Calculated properties

DFT-r2SCAN predicts that CuAu-type InGaAs2 has a mass density of 5.44 g/cm^3, a decomposition energy ΔEd (compound minus competing phases) of 24 meV atom⁻¹ and a cohesive energy of 3.14 eV per atom. DFT-r2SCAN predicts that trilithium bismuthide (Li3Bi) [No. 160] has a formation energy from the elements of -0.6 eV per atom. In experiments on Li3Bi (Fm-3m), the formation enthalpy is -232.3 kJ/mol. r²SCAN+U gives Ca5Mn3As2F10 [No. 8] a volume of 15 Å³ per atom. G0W0 with the Bethe-Salpeter equation (from r²SCAN) gives gallium metaphosphate (GaP3O9) [No. 9] a calculated optical bandgap at the G0W0/BSE level of 8.06 eV, a lowest direct exciton energy (G0W0+BSE) of 8.09 eV and a calculated binding energy of the exciton associated with the optical gap of 0.92 eV.